Calculated properties

Task: estimate the r²SCAN result for tetragonal InLa₅S₈ [I4̄, #82].
Answer: S 3p PDOS per atom integrated over occupied states 4.6 and S 3p-band center vs. VBM (occupied states) -2.98 eV